Calculated properties

- tetragonal GaPdRuHf (space group I$\bar{4}$m2): HSE06 (remark: without LO-TO splitting) highest phonon wavenumber at q = 0 (without LO–TO splitting) 196 cm^-1
- hexagonal CuSrP (space group P6$_3$/mmc), constrained to the BaCuP lattice: r2SCAN (remark: without LO-TO splitting) highest phonon wavenumber at q = 0 (without LO–TO splitting) 206 cm^-1
- tetragonal CuSrAsF (space group P4/nmm), shear strain of +3.38% between the [100] and [001] directions: r2SCAN (remark: without LO-TO splitting) highest phonon wavenumber at q = 0 (without LO–TO splitting) 296 cm^-1
- rhombohedral cesium hexabromotungstate(V) (space group R$\bar{3}$m): HSE06 (remark: without LO-TO splitting) highest phonon wavenumber at q = 0 (without LO–TO splitting) 232 cm^-1
- Hf2S (space group P63/mmc), +2.4% uniaxial strain along [11-20], other dimensions held: r2SCAN (remark: without LO-TO splitting) highest phonon wavenumber at q = 0 (without LO–TO splitting) 305 cm^-1
- rhombohedral Ba$_3$Sb$_2$O$_8$ (space group R$\bar{3}$m), (0001) biaxial strain, ε = -2.4%: HSE06 (remark: without LO-TO splitting) highest phonon wavenumber at q = 0 (without LO–TO splitting) 791 cm^-1
- SrCuAgSiSSe3 (space group P1, No. 1), lattice parameters set to SrCuAgGeSSe3 values: MACE-MPA-0 (machine-learned potential) (remark: without LO-TO splitting) highest phonon wavenumber at q = 0 (without LO–TO splitting) 429 cm^-1
- tetragonal Na$_2$FrAsO$_4$ (space group I$\bar{4}$2m): PET-MAD-S 1.6 (machine-learned potential) (remark: without LO-TO splitting) highest phonon wavenumber at q = 0 (without LO–TO splitting) 772 cm^-1